Calculated properties

[rev-vdW-DF2 with HSE06 band edges] GaAl₃P₄ (P4̄3m, cubic), Mn at an interstitial site, an ordered alloy, with the pure elements as reservoirs (remark: a lower state may be missing; not checked against measurements): formation energy with the Fermi level at midgap = 1.80 eV, equilibrium charge state for a mid-gap Fermi level = 1 e
[transition-state theory on HSE06-D3(BJ)//r2SCAN+rVV10] bixbyite-structured In₂O₃ (111) surface without adsorbates, etch step *OH + *OH → *O + H2O(g) (H2O forming from OH and a neighbouring OH; once the site has reacted with 2 HCl), 1.78 nm² cell (remark: not checked against measurements; the initial surface may have a lower form; the products lie above the transition state): decadic logarithm of the rate coefficient in s⁻¹ for passage over the barrier at 25 °C = -11.4, decadic logarithm of the rate coefficient in s⁻¹ for passage over the barrier at 250 °C = -0.9, decadic logarithm of the rate coefficient in s⁻¹ for passage over the barrier at 600 °C = 4.7